Calculated properties

## one Sr atom on suspended single-layer 1H-NbS2 with two vertically aligned S vacancies, one per face
RPBE on rev-vdW-DF2 geometries results
remark: the same calculation in r2SCAN+rVV10 missed its lab check
ETS − E_free atom for penetration through the sheet: -0.55 eV
transition-state energy for passing through the sheet, relative to an adatom on the pristine sheet: 3.92 eV

## single Se atom on free-standing monolayer 1H-WS2 with two S vacancies, one per face, as close together as possible
RPBE-D3(0) on r2SCAN+rVV10 geometries results
remark: r2SCAN+rVV10 missed the one such barrier measured; bonds of the sheet break open; partly strain, at r2SCAN+rVV10's lattice constant
TS energy for crossing the sheet (free-atom reference): -0.24 eV
energy relative to an adatom on the pristine sheet, at the transition state for passing through: 1.15 eV

## single Sc atom on S-deficient freestanding monolayer 1T-HfS2, with a closest pair of S atoms removed from the top and bottom surfaces
HSE06+rVV10 on r2SCAN+rVV10 geometries results
remark: the same calculation in r2SCAN+rVV10 missed its lab check
ETS − E_free atom for penetration through the sheet: -2.62 eV
transition-state energy for passing through the sheet, relative to an adatom on the pristine sheet: 1.22 eV

## one Si atom on free-standing monolayer 1H-WS2 with one S vacancy in the upper face
r2SCAN+rVV10 results
remark: r2SCAN+rVV10 missed the one such barrier measured; bonds of the sheet break open
TS energy for crossing the sheet (free-atom reference): 0.67 eV
energy relative to an adatom on the pristine sheet, at the transition state for passing through: 2.00 eV

## single Sc atom on S-deficient freestanding monolayer 1T-PtS2, with a closest pair of S atoms removed from the top and bottom surfaces
HSE06+rVV10 on r2SCAN+rVV10 geometries results
remark: the same calculation in r2SCAN+rVV10 missed its lab check; the empty opening is metastable
ETS − E_free atom for penetration through the sheet: -6.38 eV
transition-state energy for passing through the sheet, relative to an adatom on the pristine sheet: -1.96 eV

## single Br atom + free-standing monolayer h-BN with a 6-atom, one-ring pore and 6 rim atoms each terminated by one H
HSE06-D3(BJ) on r2SCAN+rVV10 geometries results
remark: r2SCAN+rVV10 missed the one such barrier measured; partly strain, at r2SCAN+rVV10's lattice constant
TS energy for crossing the sheet (free-atom reference): 1.08 eV
energy relative to ½ Br2 at the transition state for passing through: 2.23 eV
energy relative to an adatom on the pristine sheet, at the transition state for passing through: 1.50 eV

## one O atom on free-standing graphene with a four-atom hole (one C and its three neighbours)
r2SCAN+rVV10 results
remark: not checked against measurements; roughly relaxed, and needn't be a minimum or a saddle
E_rel at the neck of the widest channel, free-atom reference: 0.79 eV

## single Y atom on suspended single-layer 1H-MoTe2 with one V_Te in the top face
HSE06+rVV10 on r2SCAN+rVV10 geometries results
remark: the same calculation in r2SCAN+rVV10 missed its lab check; the highest hop lies on one face, not in the crossing
ETS − E_free atom for penetration through the sheet: -1.89 eV
transition-state energy for passing through the sheet, relative to an adatom on the pristine sheet: 0.12 eV

## single H atom with free-standing graphene containing a 21.8° tilt boundary of 5- and 7-membered rings
r2SCAN+rVV10 results
remark: r2SCAN+rVV10 missed the one such barrier measured; bonds of the sheet break open
TS energy for crossing the sheet (free-atom reference): 1.35 eV
energy relative to ½ H2 at the transition state for passing through: 3.68 eV
energy relative to an adatom on the pristine sheet, at the transition state for passing through: 2.20 eV

## Zr adatom on a free-standing GaS monolayer containing a single top-layer S vacancy
r2SCAN+rVV10 results
remark: this method missed its lab check; may not be converged
ETS − E_free atom for penetration through the sheet: -3.28 eV
energy of the penetration transition state referenced to bulk Zr: 2.68 eV
transition-state energy for passing through the sheet, relative to an adatom on the pristine sheet: -0.27 eV

## one Cs atom on free-standing monolayer 1T-ZrS2 with one S vacancy in the upper face
r2SCAN+rVV10 results
remark: this method missed its lab check
ETS − E_free atom for penetration through the sheet: 2.45 eV
energy of the penetration transition state referenced to bulk Cs: 3.23 eV
transition-state energy for passing through the sheet, relative to an adatom on the pristine sheet: 5.66 eV

## 1T-PtS2 monolayer, free-standing, with one top-side S point vacancy and one V atom
RPBE on r2SCAN+rVV10 geometries results
remark: the same calculation in r2SCAN+rVV10 missed its lab check
ETS − E_free atom for penetration through the sheet: -2.59 eV